At the HSE level, NaLiSe in R3̄m shows a calculated band gap of 3.5 eV.